With r²SCAN+D3(BJ), we obtain for gray As (under uniaxial strain of +2% in the [1-100] direction) a mean strain normal to the load axis of -0.800 %. With r²SCAN, we obtain for RbVBr3 (P63/mmc) (under uniaxial strain of -0.75% in the [1-100] direction) a mean strain normal to the load axis of 0.165 %. With r²SCAN, we obtain for Na4UO5 (I4/m) (under uniaxial strain of +0.75% in the [001] direction) a mean strain normal to the load axis of -0.287 %. With r²SCAN, we obtain for ordered In0.5Ga2.5BP4 (R3m) (under uniaxial strain of +1.6% in the [0001] direction) a mean strain normal to the load axis of -0.308 %. With r²SCAN, we obtain for YRh2P2 (P4/nmm) (+2% uniaxial strain along [001]) a mean strain normal to the load axis of -0.755 %. With HSE, we obtain for Ba2ZrS2Te2 (I4/mmm) (+3% uniaxial strain along [001]) a mean strain normal to the load axis of -0.325 %. Calculations on CaInVF6 (P312) (under uniaxial strain of +2% in the [0001] direction) with HSE yield a mean strain normal to the load axis of -0.357 %. With r²SCAN+rVV10, we obtain for ZrSn3S7Te (P3m1) (under uniaxial strain of +0.8% in the [1-100] direction) a mean strain normal to the load axis of -0.225 %. With GGA-PBEsol, we obtain for Fe2Co3Cu3 (P-4m2) (under uniaxial strain of -2% in the [110] direction) a mean strain normal to the load axis of 0.593 %. With r²SCAN, we obtain for brannerite-type ZnV2O6 (C2/m) (under uniaxial strain of +2% in the [001] direction) a mean strain normal to the load axis of 0.004 %. Calculations on Ba2CdN2 (I4/mmm) (-0.5% uniaxial strain along [110]) with r²SCAN yield a mean strain normal to the load axis of 0.098 %. Calculations on rhombohedral Bi (under uniaxial strain of +1.5% in the [11-20] direction) with r²SCAN yield a mean strain normal to the load axis of -0.618 %.